DFT results

CoCrSe₃Tl [P2₁/m, no. 11]; r2SCAN meta-GGA; conduction-band effective mass 2.40 m₀